DFT results

With optB88-vdW, we obtain for the (10-11) surface of Ir3Cu2 [R-3m] (9.2 Å film) (remark: doubtful: it includes the strain energy of another functional's geometry) a surface energy per unit area of 2.66 J m⁻².